TaFeNi₂ (P4/mmm, #123) / r2SCAN / unsigned on-site spin magnetic moment (Ta, w/ SOC) 0.35 Bohr magnetons / unsigned on-site spin magnetic moment (Fe, w/ SOC) 1.89 Bohr magnetons / unsigned on-site spin magnetic moment (Ni, w/ SOC) 0.16 Bohr magnetons / net spin moment with SOC 0.94 μB per formula unit